Calculated properties

free-standing (101) slab of tetragonal (P42/nmc) ZrO2 with 5 cation layers, Miller indices referred to a 3.6 × 3.6 × 5.2 Å cell, 2 H2O adsorbed per 45 Å² surface cell on each side by PBEsol on r2SCAN+rVV10 geometries (remark: not checked against measurements; sensitive to the arrangement of H) => absolute vacuum-level difference between the two surfaces 0.00 eV
vacuum-separated HfO2 (-111) slab containing 5 cation layers and constructed from the monoclinic structure (space group P21/c), 3 HCl adsorbed on each surface per 44 Å² cell by r2SCAN+rVV10 (remark: not checked against measurements; sensitive to the arrangement of H) => absolute vacuum-level difference between the two surfaces 0.00 eV, ionisation energy change ΔIE from the bare film (bulk band-edge reference, two-face average) 1.43 eV